B3LYP-D4/C-PCM with no outer waters gives [Ta(SO4)2(OH)(H2O)3] in water (dodecahedral, singlet, ligand bound by 4 sulfuryl O; ligand, in any protonation state: sulfate) a d(O–H) of the most positively charged hydrogen of 0.974 Å, a ZPE correction of 331.3 kJ/mol and a coordination number of tantalum of 8.